Formula; Symmetry; System; Method; Result
rock-salt CdO; -; uniaxially strained by -2.4% along [001]; PBEsol; "density of states within about 0.2 eV of the Fermi energy 0.168 states/eV per atom; mean Fermi velocity ⟨v_F⟩ 2.350 10⁵ m/s; strain energy per atom 3.481 meV/atom; uniaxial tensile stress (negative in compression) -3.683 GPa"
NbPt4; I4/m, no. 87; -; LDA; density of states within about 0.2 eV of the Fermi energy 0.978 states/eV per atom